Computed values

## Ga2Ir3Fe3 [#47]
r²SCAN results
ΔEf: -0.28 eV per atom

## OsZrNa2O6 [#225]
r²SCAN results
reflectance at 450 nm: 25 %
reflectance at 550 nm: 15 %
reflectance at 633 nm: 7 %
reflectance at 650 nm: 6 %